First-principles data

| Compound | Symmetry | Method | Remark | Result |
|---|---|---|---|---|
| ordered Hg1.5Zn1.5Ga | Amm2, orthorhombic | GGA-PBE | doubtful: it includes the strain energy of another functional's geometry | ΔHf 0.13 eV/atom |
| MoHf | Cmmm, orthorhombic | GGA-PBE | - | DOS within ~0.2 eV of EF 1.055 states/eV per atom; average vF 5.354 10⁵ m/s |